Q: What does ωB97M-V//ωB97X-D3(BJ) give for the gas-phase dissociative ionization e⁻ + GeCl4(NHMe2) → GeCl4 + HNMe2⁺ + 2 e⁻ (remark: not checked against measurements)?
A: The thermochemical threshold energy at 0 K is 8.52 eV.

Q: What does a collision-limit estimate on ωB97M(2)//PBE0-D3(BJ) give for the gas-phase reaction Ir(iPr-amd)3 → Ir(iPr-amd)2 + iPr-amd (iPr-amd: N,N'-diisopropylacetamidinato) (remark: not checked against measurements)?
A: The log10 of an upper bound on the high-pressure rate constant in s⁻¹ (200 °C) is -12.7, the log10 of an upper bound on the high-pressure rate constant in s⁻¹ (300 °C) is -6.5 and the log10 of an upper bound on the high-pressure rate constant in s⁻¹ (400 °C) is -2.1.

Q: What does LAK on r2SCAN geometries give for an In atom (neighbours O at 2.09, 2.15, 2.33 and 2.44 Å; nearest metal Ga at 2.85 Å; 3.11 Å from the defect) with the most spin in its sphere at an O vacancy holding one H (charge 0; as H on metal; the missing O was bonded to 3 Ga; nearest metals Ga at 1.7 Å, Ga at 1.9 Å, Ga at 2.2 Å, In at 3.1 Å and Ga at 3.4 Å) in amorphous InGaO_x (In/Ga = 1/5) (remark: a learned potential made the glass; this form is never the stable one in HSE06)?
A: The net s spin on the atom (in its PAW sphere) is 0.210 electrons, the net p spin on the atom (in its PAW sphere) is 0.077 electrons and the net d spin on the atom (in its PAW sphere) is -0.003 electrons.

Task: estimate the PBE0-D3(BJ)//ωB97X-D3(BJ) result for the gas-phase ion-pair formation e⁻ + InCl3(NCMe) → InCl2(NCMe)⁺ + Cl⁻ + e⁻ (NCMe: acetonitrile) (remark: not checked against measurements).
Answer: thermochemical threshold energy at 0 K 7.04 eV

Q: What does ωB97X-D3(BJ) give for gaseous NbOBr3⁻ (doublet, anion of: tribromooxoniobium)?
A: The lowest Hirshfeld spin population on one Br atom is 0.03 and the highest Hirshfeld spin population on one Br atom is 0.08.

Task: estimate the PBEsol on HSE06 geometries result for Cr on Si's site in beta-Si3N4 (space group P63/m) (charge +1, spin 1/2, about Cs symmetry, nucleus: N with 3 Si at 1.72 to 1.74 Å, 3.38 Å from the atom with the most spin, mean of 2 alike).
Answer: isotropic ¹⁴N hyperfine coupling a -0.01 MHz, axial ¹⁴N hyperfine coupling b (A∥ = a + 2b) -0.30 MHz, quadrupole coupling eQVzz/h of ¹⁴N -1.97 MHz and net spin on the atom (in its Voronoi cell) -0.006 electrons

Task: estimate the harmonic transition-state theory on optB88-vdW//rev-vdW-DF2 result for HCl* dissociation into Cl* and H* on CO-covered Rh(111) (CO coverage 7.9 nm⁻²) (1.01 nm² of surface per periodic cell) (remark: the same calculation in rev-vdW-DF2 missed its lab check on clean surfaces' barriers).
Answer: log10 of the forward rate constant in s⁻¹ (200 °C) 11.8, log10 of the forward rate constant in s⁻¹ (300 °C) 12.0, log10 of the forward rate constant in s⁻¹ (400 °C) 12.2 and log10 of the backward rate constant in s⁻¹ (300 °C, per site at unit coverages) 5.5

Task: estimate the transition-state theory on rev-vdW-DF2//r2SCAN+rVV10 result for MoCl5 adsorbed on pristine amorphous HfO2 (at a gas pressure of 10 Pa, in a 1.19 nm² simulation cell) (remark: this method missed its lab check on desorption; one patch of a glass that a learned potential made).
Answer: log10 of the equilibrium fractional coverage by the intact molecule, ignoring reactions (250 °C) 0.0